[PBE+D3(BJ)] SiSSe in P3m1, no. 156, +1.5% [11̄00]/[0001] shear strain: ΔE vs. the undeformed cell = 0.156 meV atom⁻¹, tangential stress = 0.170 GPa
[r2SCAN+D3(BJ)] InGaPSb in P3m1, +1% biaxial strain in the (0001) plane, other dimensions held: ΔE vs. the undeformed cell = 2.448 meV atom⁻¹, mean in-plane stress (negative in compression) = 1.506 GPa
[PBE] ZnMgF₄ in P4̄2₁m, no. 113, biaxially strained by +2% in the (001) plane: ΔE vs. the undeformed cell = 3.448 meV atom⁻¹, mean in-plane stress (negative in compression) = 2.743 GPa
[CHGNet 0.3.0+D3(BJ) (machine-learned potential)] GeSiN2O in Cm, +3% uniaxial strain along [010], other dimensions held: ΔE vs. the undeformed cell = 5.503 meV atom⁻¹, uniaxial tensile stress (negative in compression) = 4.687 GPa